compound, symmetry, method, σ_abs/V for a small spherical nanoparticle in water at λ = 400–700 nm [μm²/μm³], σ_abs/V for a small spherical nanoparticle in water at λ = 700–1350 nm [μm²/μm³]
SrTl2, P6_3/mmc, DFT (r2SCAN), 15, 2.7